RuCo (R-3m, No. 166)
functional: MACE-MPA-0 (machine-learned potential)
remark: not the ground state
V/N: 12.6 Å³ per atom